{"formula": "AgW", "sg": "Pm-3m, no. 221", "case": "at 12 GPa", "xc": "EAM (force field)", "remark": "without LO-TO splitting", "highest-frequency Γ mode without LO–TO splitting [cm^-1]": 208}
{"formula": "La2SbSe", "sg": "P4/mmm, no. 123", "xc": "r²SCAN", "volume [Å³/atom]": 32.0}